Simulation summary

With HSE06, we obtain for orthorhombic Zr3Co (Cmcm) a formation energy from the elements of -0.04 eV/atom.
Calculations on monoclinic Co4Al5Si (C2/m) with r²SCAN-L (remark: doubtful: it includes the strain energy of another functional's geometry) yield a formation energy from the elements of -0.45 eV/atom.
With PBEsol, we obtain for tetragonal Nb4N5 (I4/m) a formation energy from the elements of -1.27 eV/atom.
With optB86b-vdW, we obtain for triclinic AgLiCdSiSe2S2 (P1) a formation energy from the elements of -0.68 eV/atom.
With r2SCAN, we obtain for Fe2S3N (Pm) a formation energy from the elements of -0.17 eV/atom.
Calculations on rhombohedral TaWS2Se2 (R3m) with LDA (remark: doubtful: it includes the strain energy of another functional's geometry) yield a formation energy from the elements of -0.98 eV/atom.
With PET-OMat-S (machine-learned potential), we obtain for hexagonal Cu3In (P63/mmc) a formation energy from the elements of 0.00 eV/atom.
With SevenNet-0 (machine-learned potential), we obtain for monoclinic Sr2LiAg3Al2Se8 (P2) (remark: doubtful: it relaxed to a cell whose proportions differ from the given one's by over 8%) a formation energy from the elements of -0.93 eV/atom.
With BEEF-vdW, we obtain for monoclinic Ta3Nb2VC6 (C2/m) (remark: doubtful: it includes the strain energy of another functional's geometry) a formation energy from the elements of -0.58 eV/atom.
With TM, we obtain for trigonal La3P2S (P-3m1) (remark: doubtful: it includes the strain energy of another functional's geometry) a formation energy from the elements of -1.88 eV/atom.
With HSE06, we obtain for monoclinic Cu2MgZnP4O14 (C2) a formation energy from the elements of -2.14 eV/atom.
With LDA, we obtain for hexagonal MgZrNi (P-62m) (remark: doubtful: it includes the strain energy of another functional's geometry) a formation energy from the elements of -0.20 eV/atom.
Calculations on Pt5Al (C2/m) with HSE06 (remark: doubtful: it includes the strain energy of another functional's geometry) yield a formation energy from the elements of -0.53 eV/atom.
With r2SCAN, we obtain for Ni5As2 (Ibam) a formation energy from the elements of -0.21 eV/atom. In the lab, Ni5As2 (P63cm) shows a formation enthalpy of -251.1 kJ/mol (single crystal, 298.15 K).
With PBEsol, we obtain for monoclinic BeCuSeTe (Cc) a formation energy from the elements of -0.26 eV/atom.
Calculations on orthorhombic Zr3Pt3ZnAl2 (Amm2) with PET-OMat-S (machine-learned potential) yield a formation energy from the elements of -1.00 eV/atom.
Calculations on monoclinic Nb2Zr2B3 (C2/m) with PET-OMAD-S (machine-learned potential) yield a formation energy from the elements of -0.47 eV/atom.
With r2SCAN, we obtain for monoclinic PtCu3Zn (C2/m) a formation energy from the elements of -0.20 eV/atom.
Calculations on orthorhombic Mg3Y2Au2 (Cmmm) with PBEsol yield a formation energy from the elements of -0.50 eV/atom.
With rSCAN, we obtain for a nanosheet of In4SeS3 (remark: doubtful: it includes the strain energy of another functional's geometry) a formation energy from the elements of -0.70 eV/atom.
With PET-OMat-S (machine-learned potential), we obtain for trigonal LaPuBr6 (P-3) a formation energy from the elements of -1.96 eV/atom.
With PBEsol, we obtain for orthorhombic Ni10AlIn5 (Immm) a formation energy from the elements of -0.17 eV/atom.
Calculations on trigonal Ba5Nb4O15 (P-3m1) with r²SCAN+rVV10 yield a formation energy from the elements of -3.28 eV/atom.
Calculations on monoclinic NbPt2S3Te3 (Cm) with vdW-DF2 (remark: doubtful: it includes the strain energy of another functional's geometry) yield a formation energy from the elements of -0.28 eV/atom.
Calculations on tetragonal MgCd4O5 (I4/m) with r2SCAN yield a formation energy from the elements of -1.55 eV/atom.
With HSE06, we obtain for MoWPd2Pt2 (Pmm2) (remark: doubtful: it includes the strain energy of another functional's geometry) a formation energy from the elements of -0.28 eV/atom.
Calculations on monoclinic Sc5Co (C2/m) with PET-OMat-S (machine-learned potential) yield a formation energy from the elements of -0.10 eV/atom.
Calculations on monoclinic Mg6InGa5 (C2/m) with HSE06 (remark: doubtful: it includes the strain energy of another functional's geometry) yield a formation energy from the elements of -0.12 eV/atom.
With SevenNet-l3i5 (machine-learned potential), we obtain for Cs6TeSO8F2 (F-43m) a formation energy from the elements of -1.86 eV/atom.
Calculations on wurtz-stannite Ag2CdSiS4 with rSCAN (remark: doubtful: it includes the strain energy of another functional's geometry) yield a formation energy from the elements of -0.58 eV/atom.
Calculations on tetragonal Ru2ZnO6 (P42/mnm) with r2SCAN yield a formation energy from the elements of -1.16 eV/atom.
Calculations on monoclinic TaMo10 (C2/m) with optPBE-vdW (remark: doubtful: it includes the strain energy of another functional's geometry) yield a formation energy from the elements of -0.04 eV/atom.